Simulation summary

compound; case; method; remark; infrared intensity (per cell, field normal to the surface) [km/mol]
alpha-cristobalite SiO2 (101) surface carrying 4.9 × 10¹⁴ single silanols/cm²; "band of the bend of CH bonded to two C and Ir (the 4th highest in wavenumber of 5 such; 2 modes per cell) at the reacting site after the step O-H* + Ir(MeCp)(chd) → O-Ir(chd)* + MeCpH (chd = 1,3-cyclohexadiene), 1.6 nm² supercell"; GGA-PBEsol; "not checked against measurements; the product may have lower forms"; 4.7